## Rb₂TeO₂F₄ (space group #87), -2.25% uniaxial deformation along [100]
PBEsol results
remark: doubtful: two programs disagree under PBEsol
extinction coefficient at 193 nm: 0.165

## WMo₂Se₆ (space group #187), (0001) plane strained biaxially by -3%
HSE06+D3 results
theoretical smallest direct gap: 2.255 eV
hole mass (harmonic mean over directions): 0.673 m_e
energy relative to the unstrained cell: 29.77 meV/atom
mean in-plane stress, positive in tension: -7.956 GPa

## K₂TaRuO₆ (space group #225)
HSE06 results
remark: not the ground state
net moment: 0.30 μB per atom

## NaYbSe₂ (space group #194)
PBEsol results
density: 6.009 g/cm³
mean distance to the nearest neighbour: 2.853 Å
lattice constant a: 4.006 Å
lattice constant c: 14.08 Å
mean distance from the Na site to its 6 nearest neighbours: 3.024 Å

## Cd4ZnSTeSe3 (space group C2), +2.4% uniaxial strain along [010], other dimensions held
HSE06 results
theoretical band gap: 1.41 eV

## Ga2AlAs3 (space group I-4m2), +2.4% biaxial strain in the (001) plane, other dimensions held
PET-OMat-S (machine-learned potential) results
energy relative to the unstrained cell: 11.73 meV/atom
mean in-plane stress, positive in tension: 3.099 GPa

## NbMoS₄ (space group #164)
r2SCAN+rVV10 results
energy of formation: -1.15 eV per atom

## Ti₃VO₈ (space group #71), (100) plane strained biaxially by -0.75%
PBEsol results
density of states within about 0.4 eV of the Fermi level: 0.304 states/eV per atom
spin polarisation near the Fermi level: 80.26 %
largest spin moment on one atom: 0.837 μB
energy relative to the unstrained cell: 1.541 meV/atom
mean in-plane stress, positive in tension: -2.847 GPa

## Mn₂In (space group #63)
r2SCAN results
remark: not the ground state; doubtful: it relaxed to a cell whose proportions differ from the given one's by over 8%
density of states within about 0.2 eV of the Fermi level: 0.589 states/eV per atom
spin polarisation near the Fermi level: -50.03 %
largest spin moment on one atom: 3.930 μB

## Pt₅Ag (space group #65)
rVV10 results
remark: doubtful: it includes the strain energy of another functional's geometry
energy of formation: 0.04 eV per atom

## MoPt₃Si₅ (space group #156)
LDA results
remark: doubtful: it includes the strain energy of another functional's geometry
energy of formation: -0.35 eV per atom

## HfTiPt₉In (space group #139), under an applied pressure of 2 GPa
r2SCAN results
lattice constant a: 5.617 Å
lattice constant c: 23.83 Å
density: 18.52 g/cm³
mean distance to the nearest neighbour: 2.756 Å
shortest distance from Ti to its first shell of neighbours: 2.717 Å
longest distance from Ti to its first shell of neighbours: 2.824 Å